DFT results

Within AM05, cubic InIrMn2 (F-43m) (remark: not the ground state) is found to have a formation energy per atom of 0.1 eV per atom.